ωB97M-V//ωB97X-D3(BJ) predicts that the gas-phase dissociation RhCp(chd)⁻ (rearranged) → Rh(chd) + Cp⁻ (chd: 1,3-cyclohexadiene) (remark: not checked against measurements; the ion is at best metastable) has a dissociation energy at 0 K of 2.39 eV.
ωB97M-V//ωB97X-D3(BJ) gives the gas-phase dissociation IrCp(C2Me2)⁻ → Ir(C2Me2) + Cp⁻ (C2Me2: 2-butyne) (remark: not checked against measurements) a dissociation energy at 0 K of 3.16 eV.